Simulation summary

ZnSnSb2 (P-4m2)
functional: G0W0 from HSE06 with spin-orbit coupling
E_inv (G0W0, negative for inverted bands): 0.29 eV
G0W0 class margin: 0.29 eV

Li5AgHg3Sb4 (P-43m)
functional: G0W0 from HSE06 with spin-orbit coupling
E_inv (G0W0, negative for inverted bands): -0.15 eV
G0W0 class margin: 0.15 eV
persistent inversion energy in the single-shot GW approximation: -0.15 eV

MgHfPt2Sb2 (P-4m2, no. 115)
functional: G0W0 from HSE06 with spin-orbit coupling
E_inv (G0W0, negative for inverted bands): 0.29 eV
G0W0 class margin: 0.29 eV

NaZnBi (P4/nmm, no. 129)
functional: G0W0 from HSE06 with spin-orbit coupling
E_inv (G0W0, negative for inverted bands): 0.13 eV
G0W0 class margin: 0.13 eV
persistent inversion energy in the single-shot GW approximation: 0.13 eV

Ag2CdGeTe4 (I-4, no. 82)
functional: G0W0 from HSE06 with spin-orbit coupling
E_inv (G0W0, negative for inverted bands): 0.80 eV
G0W0 class margin: 0.80 eV

Ge3As2Te6 (R-3m, no. 166)
functional: G0W0 from HSE06 with spin-orbit coupling
E_inv (G0W0, negative for inverted bands): 0.14 eV
G0W0 class margin: 0.14 eV
persistent inversion energy in the single-shot GW approximation: 0.14 eV

TeS2 (P-3m1, no. 164)
functional: G0W0 from HSE06 with spin-orbit coupling
E_inv (G0W0, negative for inverted bands): 0.82 eV
G0W0 class margin: 0.82 eV

Li2CdGe (F-43m)
functional: G0W0 from HSE06 with spin-orbit coupling
E_inv (G0W0, negative for inverted bands): 0.18 eV
G0W0 class margin: 0.18 eV